corundum (aluminium oxide), interstitial Cr atom | HSE06 (remark: a lower state may be missing; a further charge may be stable; this method missed its lab check) | lowest stable charge state 0.00 e
vacuum-separated HfO2 (100) slab containing 6 cation planes and constructed from the non-centrosymmetric orthorhombic structure (space group Pca2_1), polarization along c, H2O adsorbed on both sides, 1 per side per 25 Å² surface cell | HSE06 on r2SCAN+rVV10 geometries (remark: not checked against measurements; sensitive to the arrangement of H; the k-mesh can miss a band edge) | VBM depth below the mean vacuum level of the two faces 7.84 eV | electron affinity averaged over both surfaces 1.80 eV | theoretical E_gap (counting any surface states) 6.05 eV
gas-phase reaction MoOF4 + HOSiH2OSiH2OH → Mo(OSiH2OSiH2OH)(OH)F4, second reactant: a molecular model of a pair of neighbouring silanols; surface modeled: silica | ωB97X-D3(BJ) | ΔS_rxn at 298 K and 1 bar -193.5 J/(mol K) | vibrational zero-point term in Δ_rH 6.3 kJ mol⁻¹
the reaction CHC* → CH* + C* on Mo(110) precovered with 6.2 O per nm², 1.12 nm² cell | harmonic transition-state theory on r2SCAN+rVV10//rev-vdW-DF2 (remark: the same calculation in rev-vdW-DF2 missed its lab check on clean surfaces' barriers; the layer rearranges into a higher form than its reference, and a lower one may exist) | log10 of the backward rate constant in site⁻¹ s⁻¹ at 300 °C and unit coverages -2.8
gas-phase dissociative ionization e⁻ + SiHMe(OEt)2 → SiHMe(OEt)⁺ + OEt + 2 e⁻ | PBE0-D3(BJ)//ωB97X-D3(BJ) (remark: not checked against measurements; a structure keeps a stray imaginary mode) | thermodynamic threshold (T = 0 K) 11.19 eV
CHCl2Br⁻(g, loosely bound complex) → CHCl2(g) + Br⁻(g) | ωB97M-V//ωB97X-D3(BJ) (remark: not checked against measurements) | E_diss at 0 K 0.48 eV
GaN (wurtzite), La content 4.17% of cation sites, zero stress, one Ga46La2N48 special quasirandom structure (SQS) | r2SCAN+rVV10 (remark: not checked against measurements) | c-axis longitudinal acoustic velocity with piezoelectric stiffening 7.79 km/s
pristine hexagonal La2O3(0001), O atom (in CH3O; bonded to C, and to 3 La of the surface; accepting an H bond from O) of reacted MeOH (split into CH3O (on La) and H (on La and O)), θ = 0.83 nm⁻² | HSE06 ΔSCF on r2SCAN+rVV10 geometries (remark: its lab check passed, but had no case like this; other products may be lower; a little less sure, as it converged slowly) | O 1s BE (vs. E_vac of the adsorbate-free surface, one-point calibration to experiment) 534.99 eV
amorphous InGaZnO4, O atom (bonded to 1 In, 1 Ga and 1 Zn; 1.62 Å from the defect) at interstitial H (charge -1; as a hydroxyl; nearest metals In at 2.6 Å, Zn at 2.6 Å, Ga at 2.7 Å, In at 2.7 Å and In at 2.7 Å) | r2SCAN (remark: such values missed their lab check; a learned potential made the glass; metals trap two of the electrons, and in HSE06 such forms are almost never as stable as charge +1) | ¹⁷O quadrupole coupling C_Q (eQV_zz/h) 4.25 MHz | asymmetry parameter of the nuclear quadrupole interaction 0.55
Ru atom occupying an Hf site in amorphous Hf41Si11N48, avg. over sites | PBEsol on r2SCAN geometries (remark: not checked against measurements; a learned potential made the glass) | site-substitution energy against elemental bulk Ru and Hf 3.64 eV
gas-phase ligand exchange between WO2Cl2 and AlH3 to form WH(O)2Cl and AlH2Cl | transition-state theory with Eckart tunneling on ωB97M-V//ωB97X-D3(BJ) (remark: not checked against measurements; in ωB97M-V at 300 °C it's limited by collisions, so only an upper bound; overstated, as the saddle lies below the reactants) | high-pressure-limit log₁₀(reaction efficiency per collision) at 100 °C 0.0 | high-pressure-limit log₁₀(reaction efficiency per collision) at 200 °C 0.0 | high-pressure-limit log₁₀(reaction efficiency per collision) at 300 °C 0.0 | high-pressure-limit log₁₀(reaction efficiency per collision) at 400 °C 0.0
H_i near the Al2O3/GaN(0001) interface, N-face (000-1) GaN/Al2O3 interface 2, 5.1 Å on the GaN side, bonded to 1 N in charge state +1, to 3 Ga in charge state -1 | r2SCAN (remark: one site in one model; shallow levels aren't counted) | energetically favoured charge state with E_F at the top of the GaN valence band 1 e | stable charge q at the GaN conduction-band edge Fermi level position -1 e
amorphous SiO2 surface with an OH density of 4.1 nm⁻², reaction C5H9O2* + H* → tBuCOOH at a full inhibitor layer of pivalic acid (bound by tBuCOOH + OH* → C5H9O2* + H2O; 2.8 per nm²), surface cell area 1.45 nm² | transition-state theory on HSE06-D3(BJ)//r2SCAN+rVV10 (remark: r2SCAN+rVV10 missed its lab check on layers' densities and losses; an approximate top, which may be no true saddle; an unconfirmed saddle; one patch of a glass that a learned potential made; the loss may only thin the layer; the saddle covers only part of the step; the slab has a lower form; with estimated vibrations) | base-10 logarithm of the per-site net rate in s⁻¹ at 150 °C, assuming no competing reactions -4.3 | base-10 logarithm of the per-site net rate in s⁻¹ at 250 °C, assuming no competing reactions 0.0 | base-10 logarithm of the per-site net rate in s⁻¹ at 350 °C, assuming no competing reactions 2.8 | base-10 logarithm of the per-site net rate in s⁻¹ at 450 °C, assuming no competing reactions 4.6
amorphous In-Ga oxide (In:Ga = 1:1), Ga atom (neighbours O at 1.84, 1.86, 1.87 and 1.89 Å; nearest metal Ga at 3.02 Å; 3.1 Å from the defect) at interstitial H (charge +1; as a hydroxyl; nearest metals In at 2.7 Å, Ga at 2.7 Å, In at 2.7 Å, Ga at 2.8 Å and In at 2.9 Å) | r2SCAN (remark: such values missed their lab check; a learned potential made the glass; includes a lasting rearrangement of the glass) | C_Q (e²qQ/h) of ⁷¹Ga -13.8 MHz | asymmetry parameter of the nuclear quadrupole interaction 0.43
anatase TiO2:Sc,W (2 Sc and 1 W at Ti sites, 8-formula-unit cell), lowest-energy arrangement identified, zero stress, space group P1, ideal anatase setting with a ≤ b, monodomain, clamped (constant-strain) response at 0 K | PBEsol (remark: the same calculation in r2SCAN+rVV10 missed its lab check; functionals disagree on whether it's polar; seems to include a switch that may be irreversible; the cell is polar, so this may be a frozen ferroelectric's response) | dielectric constant along a between fields of ±1 MV/cm 86.0 | ΔP_a at E = 1 MV/cm (stiffer polarity) 5.41 μC/cm² | a-axis stored energy density U at 1 MV/cm for the stiffer polarity 2.38 J/cm³ | a-axis polarisation induced by a field of 1 MV/cm in the more polarisable sense 9.64 μC/cm² | a-axis stored energy density U at 1 MV/cm for the softer polarity 2.60 J/cm³
interstitial O in amorphous In-Ga oxide (In:Ga = 1:5), charge -2, as an oxide ion, with O bonded to Ga at 1.85 Å, Ga at 1.94 Å, Ga at 2.01 Å | r2SCAN (remark: a learned potential made the glass) | highest local vibrational mode frequency of the defect (harmonic, frozen host) 644 cm⁻¹ | Bader charge on that O atom -1.30 e